Formula; Symmetry; System; Functional; Remark; Result
SnBiSbS4; -; neutral bismuth on the antimony site in a sheet, 28-atom cell, from the pure elements; LAK; doubtful: it includes the strain energy of another functional's geometry; E_f -0.7 eV
FeCoB2; Pmn21; substitutional aluminum impurity at the iron site, 25% Al; PBE; -; "near-Fermi-level density of states (DOS, window half-width ≈ 0.4 eV) 0.523 states/eV per atom; spin polarization near the Fermi level -13.37 %; total spin moment ms of the cell 0.921 Bohr magnetons; maximum local spin moment 0.580 Bohr magnetons"
GeSb2S2Te2; R3m; substitutional tin impurity at the germanium site, 1 in 4; HSEsol; -; calculated electronic gap between occupied and empty levels 0.127 eV
Ni2GeSi(010); P21/m; 6.9 Å film; PBE; -; "average distance from each atom to its closest neighbor 2.287 Å; film thickness measured between the outermost atomic centers 5.369 Å; minimum distance between any two atoms 2.258 Å"
ZrGeO4; F222; substitutional fluorine impurity at the oxygen site (3-fold site), under +1.5% of biaxial strain in the (110) plane (on the ordered crystal's own axes), 1 in 20; LDA; -; "calculated maximum gap around the Fermi energy 2.792 eV; calculated electronic gap between occupied and empty levels 0.000 eV"
MgCd2PAs; P3m1; neutral magnesium monovacancy, 30-atom cell; LDA; -; "total spin moment ms of the cell 0.000 Bohr magnetons; maximum local spin moment 0.000 Bohr magnetons"
Rh2Bi; Fm-3m; substitutional aluminum impurity at the bismuth site, 1 in 8; MACE-MPA-0 (machine-learned potential); -; ΔE_sub -1.6 eV
ZrSi2; Cmcm; neutral boron interstitial, 30-atom cell; r²SCAN; -; maximum host-atom displacement Δr_max 0.269 Å
In3AlO6; R3; -; WC; -; calculated energy gap 2.0 eV
SrAuSi3; I4mm; substitutional palladium impurity at the gold site, 1 in 5; r²SCAN; -; "unit-cell edge length a 4.399 Å; lattice parameter c 9.954 Å; ⟨d⟩ from the doped site to its 5 NNs 2.440 Å; ΔV/V (per-atom volumes) -0.905 %"
In2SeS; P-3m1; two-dimensional (2D) nanosheet, 2 layers; HSE06@PBE; -; ionisation energy 6.2 eV
B4SbAs3; P-43m; -; PET-OMAD-S (machine-learned potential); -; cell volume per atom 15 Å³/atom
Sc2InAl2N5; C2/m; -; PBE; -; "reciprocal of the direction-averaged inverse hole effective mass 0.508 m0; Hill-averaged shear modulus GH 130.7 GPa; Young's modulus (Voigt–Reuss–Hill average) 321.7 GPa"
Fe2AlB2 MAB phase(100); -; 5.8 Å film; PET-OMat-S (machine-learned potential); -; surface formation energy 2.8 J m-2
SrCaCu3O5; Imm2; -; RPBE; -; cell volume per atom 13 Å³/atom
Mg3STe2; P3m1; substitutional arsenic impurity at the tellurium site (site 1 of 2), 1 in 8; PBE0; -; "calculated maximum gap around the Fermi energy 2.217 eV; calculated electronic gap between occupied and empty levels 0.000 eV"